## near-interface indium vacancy in the Al2O3/As-terminated In0.5Ga0.5As(001) stack, 8.4 Å into In0.5Ga0.5As from interface 2, lower As-terminated (001) In0.5Ga0.5As against Al2O3, site bonded to 4 As
HSE06 results
remark: one site in one model; one charge is only metastable; the defect moves or rebonds away from this site; not converged with the cell's size; this method missed its lab check; includes rebonding
vertical level above valence band of In0.5Ga0.5As (charge +1 to 0): 0.93 eV
relaxation energy after the vertical transition (charge +1 to 0): 0.19 eV
vertical level above valence band of In0.5Ga0.5As (charge 0 to +1): 0.12 eV
relaxation energy after the vertical transition (charge 0 to +1): 0.62 eV
mass-weighted displacement ΔQ between the charge states (+1/0): 35.5 amu^½ Å